Ca₄Ta₂O₉ (space group Pbcn, no. 60) was studied in r2SCAN with spin–orbit coupling, where its r2SCAN Eg w/ SOC equals 5.05 eV.
Within DFT (r2SCAN), BaPt₂Zn₄ (space group P4₂/mnm, no. 136) is found to have a colour parameter L* of 81, a CIELAB a* of -3, a CIELAB b* of 6 and a chroma C* of 7.
Within r2SCAN+rVV10, Sn₄TeSe₂S (space group P2/m, no. 10) is found to have a DOS at the Fermi level (SOC included) of 0.02 per eV per atom.
La3PTe2 (space group C2/m) was studied in r2SCAN+rVV10, where its ⟨q_Bader⟩(La) equals 1.56 e, its ⟨q_Bader⟩(P) equals -1.93 e and its ⟨q_Bader⟩(Te) equals -1.38 e.